Calculated properties

At the DFT-HSE06 level, ZrRu3Si2 (space group #191) shows a bulk modulus of 235 GPa.
At the DFT-PBEsol level, Ca2AlAsO6 (space group #225) shows a volume of 10.1 Å³/atom.
At the DFT-PBEsol level, LiAgPb2Cl6 (space group #146) (remark: doubtful) shows a hole mass (harmonic mean over directions) of 6.078 m_e.
At the DFT-r2SCAN level, Co3Si2 (space group R-3m) shows a lowest optical phonon at the zone centre (negative if imaginary) of 134.9 cm⁻¹.
At the DFT-PBEsol level, IrCu2 (space group #164) shows a volume of 12.5 Å³/atom.
At the DFT-HSE06 level, LiCuInGaTe4 (space group #82) shows a formation energy of -0.58 eV/atom.
According to DFT-PBEsol, Cs2TlPO4 (space group #44) (remark: without LO-TO splitting) has a highest zone-center phonon of 991 cm-1.
At the rev-vdW-DF2 level, ZrZn2Ga (space group Fm-3m) shows a formation energy of -0.05 eV/atom.
At the r²SCAN+D3(BJ) level, CaCdAl8O14 (space group #5) (uniaxially strained by -0.75% along [010]) shows a mean electronic relative permittivity of 2.777 and a long-wavelength refractive index (mean over directions) of 1.666.
At the MACE-MPA-0 (machine-learned potential) level, LaNiPdAs2 (space group #119) (biaxially strained by +1.5% in the (110) plane) (remark: without LO-TO splitting) shows a highest zone-center phonon of 207 cm-1.
According to DFT-PBEsol, Ca2AsH (space group P-3m1) has a calculated band gap of 0.42 eV.
According to DFT-r2SCAN, CuO (space group F-43m) (-2.4% uniaxial strain along [110]) has a density of states within about 0.2 eV of the Fermi level of 1.148 states/eV per atom, a mean Fermi velocity of 2.840 10⁵ m/s, an energy relative to the unstrained cell of 0.949 meV/atom and a uniaxial stress, positive in tension of -1.219 GPa.
According to RPA@r²SCAN, TaRh2Zn (space group #139) has a formation energy of -0.62 eV/atom.
According to DFT-r2SCAN, Ba3Hf3Sb2P4 (space group #2) (remark: without LO-TO splitting) has a highest zone-center phonon of 313 cm-1.
At the DFT-r2SCAN level, MgAuSn (space group #216) (constrained to the MgCuSn lattice) shows an electron-phonon coupling constant λ of 0.257 and an electrons' mean free path at 300 K of 22.50 nm.
According to PBEsol+DMFT, KCoO2 (space group #129) (biaxially strained by +2% in the (001) plane) (remark: not the ground state) has a largest lasting moment of a d shell in the paramagnet of 3.672 μB and a largest instantaneous moment of a d shell of 3.709 μB.
At the DFT (LDA) level, CsRbNa2Se2 (space group P4mm) shows a bulk modulus of 26 GPa.
At the DFT-r2SCAN level, SnSi4 (space group #44) shows a density of 3.383 g/cm³, a mean distance to the nearest neighbour of 2.404 Å, a lattice constant a of 3.996 Å, a lattice constant b of 19.98 Å, a lattice constant c of 5.681 Å and a mean distance from the Sn site to its 4 nearest neighbours of 2.571 Å.
According to DFT-PBEsol, Rb2Zn2OSe2 (space group #12) (uniaxially strained by -2% along [100]) has an energy relative to the unstrained cell of 2.518 meV/atom and a uniaxial stress, positive in tension of -1.733 GPa.
At the r²SCAN+rVV10 level, BN (space group #42) (biaxially strained by -1% in the (010) plane) shows a calculated band gap of 3.91 eV. As measured, unstrained BN (h-BN, P63/mmc) has a band gap of 6.1 eV.
According to optB88-vdW, L10 VIr (space group #123) has a density of states within about 0.2 eV of the Fermi level of 1.131 states/eV per atom and a mean Fermi velocity of 4.404 10⁵ m/s.
At the PET-MAD-S 1.6 (machine-learned potential) level, In2Ga3N4Sb (space group #160) shows a shear modulus (Hill average) of 26.33 GPa, a Young's modulus (Hill average) of 70.41 GPa, an elastic constant C11 of 171.9 GPa, an elastic constant C12 of 75.90 GPa, an elastic constant C13 of 19.13 GPa and an elastic constant C33 of 111.1 GPa.
At the optB86b-vdW level, MoTaW4 (space group Cmmm) shows a volume of 16.1 Å³/atom.
At the vdW-DF-C09 level, LaIrAs (space group #109) (biaxially strained by +1% in the (100) plane) shows a density of states within about 0.2 eV of the Fermi level of 0.580 states/eV per atom.
At the DFT-r2SCAN level, CsSbCl6 (space group R-3) (-2.4% biaxial strain in the (0001) plane) shows a strain normal to the (0001) plane of 0.928 %.
At the DFT (LDA) level, WNi8 (space group #139) shows a formation energy of -0.10 eV/atom.
According to DFT-HSE06, Al2Ga2P2AsSb (space group #25) has a volume of 23.0 Å³/atom.
At the evGW0@PBEsol level, NaTaF6 (space group P42/mcm) shows a calculated band gap of 11.35 eV.
At the DFT-PBEsol level, Ba5Sb2OTe (space group P4/mmm) shows a formation energy of -1.59 eV/atom.
According to DFT-HSE06, Mg2ZnAl (space group P63/mmc) has a calculated band gap of 0.00 eV.
At the DFT-PBEsol level, WNbMo4 (space group #164) shows an elastic constant C44 of 136.9 GPa, a Poisson's ratio (Hill average) of 0.309, a longitudinal speed of sound in a polycrystal of 6.061 km/s, a transverse speed of sound in a polycrystal of 3.186 km/s and an elastic Debye temperature of 423.5 K.
According to DFT-PBEsol, Zn2ZrTiN4 (space group #10) has an electron effective mass of 0.69 m_e.